Simulation summary

r²SCAN+rVV10 predicts that triclinic La(H2PO2)3·H2O (0 1 -1) (P-1) (top layer H, then H, 2 H, P and O) has a surface energy per unit area of 0.18 J/m^2.

r2SCAN predicts that monoclinic AlC4LiN8Sr2 (1 1 -1) (C2/c) (top layer 2 Sr, then N) has a surface energy per unit area of 0.58 J/m^2.

r²SCAN+rVV10 gives orthorhombic Au2Bi2Ca3 (1 0 0) (Cmmm) (top layer Au2Bi2Ca3, then Au2Bi2Ca3) a surface energy per unit area of 1.16 J/m^2.

r2SCAN predicts that hexagonal Co5Ni (10-10) (P-62m) (top layer 2 Co, then CoNi) has a surface energy per unit area of 2.52 J/m^2.

r2SCAN gives rhombohedral AgBa3BiO6 (11-20) (R-3c) (top layer Ba2O2, then Ba) a surface energy per unit area of 0.70 J/m^2.

r²SCAN+U predicts that triclinic Cr3O8Sr2 (0 0 1) (P-1) (top layer Sr, then 4 O) has a surface energy per unit area of 1.05 J/m^2.

r2SCAN gives orthorhombic rhodium germanide (1 0 1) (Pnma) (top layer Ge, then Ge and 2 Rh) a surface energy per unit area of 1.56 J/m^2.

r²SCAN+rVV10 predicts that tetragonal BaCdFSb (1 0 0) (P4/nmm) (top layer BaCdFSb, then BaCdFSb) has a surface energy per unit area of 0.72 J/m^2.